First-principles data

A (10-10) slab of CmCl3 (P6_3/m, hexagonal) (t_film = 19.1 Å) was studied in PBEsol, where its net magnetic moment equals 1.75 μB per atom.

Within HSE06, the (100) surface of Pd3Ni7 (C2/m) (12.7 Å film) (remark: doubtful: the cells may be in different spin or electronic states, so their differences needn't come from the stated change) is found to have a net magnetic moment of 0.71 μB per atom.